Calculated properties

Cu2In2SnS5 (P1) was studied in optB86b-vdW, at 0 K, by one route, where its spontaneous polarisation equals 34.3 μC/cm².